Computed values

- clean, distorted cubic TaN(100) surface, surface Ta atom (bonded to 5 N, and to Si of the adsorbate; 0.5 Å below the adsorbate-free surface's top heavy atom) beside intact adsorbed SiHCl3, coverage 0.65 per nm²: PBEsol ΔSCF on r2SCAN+rVV10 geometries (remark: its lab check passed, but had no case like this; the thin slab distorts; the surface is metastable, as it has a lower form; partly dissociated, with a bond stretched by over 18%; the slab is probably too thin, so it may be 0.4 eV off; at best metastable, as a reacted form is lower) Ta 4f7/2 binding energy shift relative to the substrate peak -0.34 eV